First-principles data

DFT (PBEsol) gives a (001) film of Au4Ag3In2 (about 8 Å thick (on the ordered crystal's own axes), with Cu for the outermost Ag) a mean nearest-neighbor separation of 2.558 Å, a distance between the outermost atomic planes of 6.066 Å and a nearest-neighbor distance between a substituted site and the rest of the film of 2.510 Å.